DFT results

PBEsol on r2SCAN+rVV10 geometries gives an unsupported (-111) nanosheet comprising 5 cationic layers of m-Hf₀.₅Zr₀.₅O₂ (P21/c) (Hf/Zr alternating plane by plane, lateral cell relaxed, areas of the unrelaxed cut, unpassivated) (remark: not checked against measurements) a surface energy (mean of both faces) of 1.09 J/m2, an energy relative to the bulk monoclinic (P21/c) phase of 298.2 meV per cation and a magnitude of the difference between its faces' vacuum levels of 0.02 eV.
LDA on r2SCAN+rVV10 geometries gives a free-standing (110) film of 2 cation layers cut from tetragonal (P42/nmc) HfO2 (indexed on a 3.6 × 3.6 × 5.2 Å cell, bare, held to its symmetry) (remark: not checked against measurements; keeps its phase only while its symmetry is held) a surface energy (mean of both faces) of 3.04 J/m2, an energy relative to the bulk monoclinic (P21/c) phase of 2585.3 meV per cation and a magnitude of the difference between its faces' vacuum levels of 0.00 eV.
r2SCAN on r2SCAN+rVV10 geometries predicts that a free-standing (111) film of 5 cation layers cut from monoclinic (P21/c) ZrO2 (with 1 × (O replaced by 2 F) on each face per 49 Å² cell) (remark: not checked against measurements) has a surface energy (mean of both faces, relative to the crystal and free HF and H2O at 0 K) of 0.58 J/m2, an energy relative to the bulk monoclinic (P21/c) phase and free HF and H2O at 0 K of 178.0 meV per cation, an energy change from the bare film (per O replaced by 2 F, taking up HF and giving off H2O, negative if favorable) of -2.354 eV and a magnitude of the difference between its faces' vacuum levels of 0.00 eV.